Calculated properties

1. Zn2SSe (space group Cm), neutral Se(S) (site 2 of 4), pure-element reservoirs, 32-atom supercell: PET-OMAD-S (machine-learned potential) defect formation energy 0.3 eV
2. BaSrZn2 (space group R3m), neutral Zn vacancy (site 2 of 2), 28-atom cell, from the pure elements: PET-OMat-S (machine-learned potential) defect formation energy 0.7 eV
3. FeNbF6 (space group Fm-3m), neutral Fe vacancy, 32-atom cell, from the pure elements: DFT (PBEsol) defect formation energy -1.5 eV
4. EuCd11 (space group I41/amd), neutral He(i), cadmium-rich, 24 atoms/cell: PET-OMat-S (machine-learned potential) defect formation energy 0.7 eV
5. MnFeSi2 (space group P4/mmm), neutral Fe(Mn), pure-element reservoirs, 32-atom supercell: HSE06 hybrid DFT (remark: doubtful: it includes the strain energy of another functional's geometry) defect formation energy -1.4 eV
6. HfTi3Zn8 (space group P3m1), neutral V(Ti) (next to 3 Hf, 1 Ti and 12 Zn), pure-element reservoirs, 36-atom supercell: DFT (PBEsol) defect formation energy 2.1 eV
7. Zr4CoAg (space group P4/mmm), neutral Co(i), pure-element reservoirs, 24-atom supercell: r²SCAN+rVV10 (remark: doubtful: it includes the strain energy of another functional's geometry) defect formation energy 1.3 eV
8. Li3SrNb4O12 (space group Im-3), neutral Sr(Li), pure-element reservoirs, 40-atom supercell: HSE06 hybrid DFT (remark: doubtful: it includes the strain energy of another functional's geometry) defect formation energy -0.4 eV